Simulation summary

formula & space group & functional & bulk modulus B [GPa] \\
\hline
YZnAsO & P4/nmm & r2SCAN+rVV10 & 86 \\